Calculations on Ga₃LiNa₂I₁₂ (space group P2₁/c, monoclinic) with r2SCAN+rVV10 yield a mean atomic volume of 38.1 Å^3/atom. Calculations on HgPb₂S₂I₂ (space group C2/m, monoclinic) with r2SCAN+rVV10 yield a mean atomic volume of 31.9 Å^3/atom. With r2SCAN, we obtain for Nb₂Zn₇N₈ (space group F-43m, cubic) a mean atomic volume of 12.1 Å^3/atom. With r2SCAN, we obtain for BaSn₄O₈B₂ (space group P-1, triclinic) a mean atomic volume of 19.2 Å^3/atom. With r2SCAN, we obtain for BiZr₆Sb (space group Pm-3, cubic) a mean atomic volume of 22.5 Å^3/atom. Calculations on lithium beryllium phosphate (space group Pna2₁, orthorhombic) with r2SCAN+rVV10 yield a mean atomic volume of 9.8 Å^3/atom. With r2SCAN, we obtain for NaAl(SO4)2 (space group C2/m) a mean atomic volume of 11.6 Å^3/atom. Calculations on BAsS₄ (space group I-4, tetragonal) with PBEsol yield a mean atomic volume of 20.0 Å^3/atom.